r2SCAN+D3(BJ) run on InGaSe2 (P3m1), Zn substituting for Ga (site 1 of 2), 1 in 8 finished: lattice constant a = 3.900 angstrom, c-axis length = 16.14 angstrom, average bond length at the dopant site (4 nearest neighbors) = 2.502 angstrom, change in average atomic volume = -1.226 %
PBE+D3(BJ) run on (10-10) 2H-GaSb surface, film thickness 7.5 Å finished: ionization energy = 4.5 eV [experimental value: GaSb (F-43m): ionisation energy = 4.91 eV]
WC run on tetrataenite (FeNi), (110) face, film thickness 8.7 Å finished: DOS within ~0.2 eV of E_F = 0.878 states/eV per atom, spin polarization ratio near the Fermi energy = -54.63 %, largest on-site spin moment = 2.899 μB
r2SCAN+rVV10 run on SnSSe (P3m1), 2D form, 1 layer thick (remark: doubtful) finished: electron affinity χ = 5.4 eV
DFT-LDA run on niccolite (NiAs), (10-10) face, film thickness 12.6 Å (remark: doubtful: it includes the strain energy of another functional's geometry) finished: E_surf = 1.1 J m⁻²
PBE+D3(BJ) run on ZnSnSe₂ (R3m), 2D form, 1 layer thick finished: calculated energy band gap = 1.3 eV
DFT (PBEsol) run on (11-20) CuRhCs₄C₄ surface (P-3m1), film thickness 11.2 Å finished: E_surf = 0.3 J m⁻²
DFT (PBEsol) run on ordered ZnS₀.₅Te₀.₅ (P3m1) finished: calculated energy band gap = 0.2 eV [experimental value: ZnS0.5Te0.5 (alloy): band gap = 2.36 eV]